Calculated properties

HSE06 hybrid DFT run on C dangling bond with three Si neighbors and an added F atom near the 4H-SiC(11-20)/SiO2 interface, 0.9 Å into the 4H-SiC from interface 2 (remark: one site in one model; the site was built around H, so may be tight; a lower structure may be missing; not checked against measurements) finished: reaction energy ΔE for passivation with F2 molecules as the atom reservoir (ΔE < 0 if exothermic, E_F at midgap in 4H-SiC) = -2.26 eV, HF-based passivation reaction energy with 1/2 H2 by-product (negative if exothermic), Fermi energy at mid-gap of 4H-SiC = 0.64 eV